Compound	Space group	System	Functional	Remark	Result
ordered In$_{0.5}$Ga$_{0.25}$Al$_{0.25}$P	No. 6	uniaxial [010] strain of -3%	PET-OMAD-S (machine-learned potential)	-	strain energy 6.150 meV/atom; tension-positive uniaxial stress -2.906 GPa
wurtzite CdTe	No. 186	-0.75% (11$\bar{2}$0) biaxial strain	Stillinger-Weber (force field)	-	strain energy 0.680 meV/atom; average in-plane normal stress (+ tensile, − compressive) -0.416 GPa
ordered MgS$_{0.5}$Te$_{0.5}$	No. 156	+2.25% equibiaxial strain in (0001), other strain components zero	DFT-PBEsol	-	strain energy 8.306 meV/atom; average in-plane normal stress (+ tensile, − compressive) 2.057 GPa
Bi$_{3}$AsSe$_{6}$	No. 160	+2% (0001) biaxial strain	DFT (LDA)	-	strain energy 6.108 meV/atom; average in-plane normal stress (+ tensile, − compressive) 1.861 GPa
2H-MoTe$_{2}$	No. 194	applied [11$\bar{2}$0]–[0001] shear of +1.2%	r²SCAN+rVV10	-	strain energy 0.213 meV/atom; stress in shear 0.220 GPa
A15 Nb$_{3}$Ge	No. 223	uniaxial [001] strain of -1.5%	PET-OMat-S (machine-learned potential)	-	strain energy 2.471 meV/atom; tension-positive uniaxial stress -3.038 GPa
ordered Zr$_{0.75}$Ti$_{0.25}$O$_{2}$	No. 215	-1.6% (001) biaxial strain	DFT-PBEsol	-	strain energy 7.757 meV/atom; average in-plane normal stress (+ tensile, − compressive) -7.418 GPa
Al	Fm-3m	+3.38% shear strain between [001] and [110]	SevenNet-0 (machine-learned potential)	-	strain energy 1.408 meV/atom; stress in shear 0.807 GPa
L10 AuCu	-	uniaxial [001] strain of -2.4%	N12	doubtful: the k-mesh, or the interpolation on it, may be too coarse	strain energy 1.322 meV/atom; tension-positive uniaxial stress -0.227 GPa
ordered Ga$_{0.25}$Al$_{0.75}$As	No. 215	+1.5% (001) biaxial strain	GFN1-xTB (tight binding)	-	strain energy 2.360 meV/atom; average in-plane normal stress (+ tensile, − compressive) 1.109 GPa
V$_{2}$Ru$_{3}$Zn	No. 123	uniaxial [001] strain of -2.4%	HSE12	-	strain energy 7.559 meV/atom; tension-positive uniaxial stress -7.710 GPa
Ta3In	P4/mmm	+2.4% uniaxial strain along [001]	PET-OMAD-S (machine-learned potential)	-	strain energy 4.317 meV/atom; tension-positive uniaxial stress 2.981 GPa